Computed values

## rock salt GaTe(110) surface (space group Fm3̄m), outermost layer a half-occupied layer of GaTe, subsurface GaTe
DFT-r2SCAN results
outer atoms move out from slab middle (Ga): -0.26 Å
outer atoms move out from slab middle (Te): 0.17 Å